According to r²SCAN, K2MgV2O7 [P42/mnm] has a hole mass (in the ab plane) of 8.2 m_e and a hole mass (along c) of 3.9 m_e.
At the r²SCAN+U level, monoclinic Mn3NiZn2O8 [C2/m] shows a mean spins with what they induce (Ni) of 2 μB.
At the r²SCAN level, CaMgAg4Zn2 [R-3m] shows an electrons per atom (filled shells, Ag 4d) of 9.9, a band centre from the Fermi level (filled shells, Ag 4d) of -5.28 eV, an electrons per atom (filled shells, Zn 3d) of 10 and a band centre from the Fermi level (filled shells, Zn 3d) of -7.52 eV.
According to r²SCAN, orthorhombic SnAu5Y6 [Cmmm] has a mean Bader basin volume (Y) of 15.9 Å³, a mean Bader basin volume (Au) of 31.1 Å³ and a mean Bader basin volume (Sn) of 33.1 Å³.
According to r²SCAN, cubic Co3Ge7 [Im-3m] has a mean Bader charge (Co) of -0.35 e and a mean Bader charge (Ge) of 0.15 e.
At the r²SCAN+rVV10 level, C16H17BrO4 [P21] shows an electron density of states mass of 11 m_e, an effective density of conduction states at 300 K of 9.6e+20 per cm³, a distance to the next conduction band of 0.00 eV, a hole mass of 26 m_e, a hole density of states mass of 13 m_e and an effective density of valence states at 300 K of 1.1e+21 per cm³.
At the r²SCAN level, orthorhombic Zn4Au4Zr3 [Immm] shows a permittivity at 633 nm (ε1) of -5.4 and a permittivity at 633 nm (ε2) of 21.
According to r²SCAN, orthorhombic NiLa2N [Cmcm] has a reflectance (450 nm) of 44 %, a reflectance (550 nm) of 48 %, a reflectance (633 nm) of 48 % and a reflectance (650 nm) of 48 %.